Formula	Space group	System	Functional	Remark	Result
Zn3Cd	Pmm2	+1.6% uniaxial deformation along [010]	GGA-PBE	-	longest distance from Zn to its first shell of neighbours 3.288 Å; mean transverse strain -0.639 %
beta-NaFeO2-type ZnGeN2	-	biaxially strained by -2.4% in the (001) plane	GGA-PBE	-	longest distance from Zn to its first shell of neighbours 2.051 Å; strain normal to the (001) plane 1.129 %
V2ZnO6	C2	biaxially strained by +2.4% in the (001) plane	GGA-PBE	doubtful: this method may have relaxed the cell to another structure than the given one	longest distance from Zn to its first shell of neighbours 1.958 Å; strain normal to the (001) plane -1.549 %
Zn3CdS2Se2	Cmm2	biaxially strained by +1.6% in the (100) plane	GGA-PBE	-	longest distance from Zn to its first shell of neighbours 2.500 Å; strain normal to the (100) plane -1.189 %
orthorhombic ZnSiN2	Pna2_1	at a pressure of 20 GPa	r²SCAN	-	longest distance from Zn to its first shell of neighbours 1.994 Å; change in volume -7.566 %
ZnMgO2	C2/m	at a pressure of 5 GPa	r²SCAN	-	longest distance from Zn to its first shell of neighbours 2.117 Å; change in volume -2.612 %
Zn9Cd	Amm2	-	r²SCAN	-	longest distance from Zn to its first shell of neighbours 3.140 Å
CdZnCl2Br2	Cm	+2% biaxial strain in the (100) plane	r²SCAN+D3(BJ)	-	longest distance from Zn to its first shell of neighbours 2.652 Å; strain normal to the (100) plane -1.496 %